Calculated properties

## Si(OEt)4 adsorbed on dried amorphous SiO2, with strained, exposed Si and 1.4 free OH per nm², coverage 0.69 per nm², reacted: split into SiC6H15O3 (on O) and C2H5O (on Si), 1 Si-O bond opened
RPBE-D3//r2SCAN+rVV10 results
remark: the same calculation in r2SCAN+rVV10 missed its lab check; one small patch, and a learned potential made the glass; the surface is metastable, as it has a lower form; other products may be lower
reactive adsorption energy E_ads vs. gas-phase adsorbate (more negative = stronger binding): -2.07 eV